When Mg on the Hf site paired with Ti on the Hf site in o-HfO2 in Pca2_1, #29 is calculated with HSE06, the metastable (-/2-) defect level above the top of the valence band is 1.09 eV and the metastable (-/2-) defect level below the bottom of the conduction band is 5.00 eV.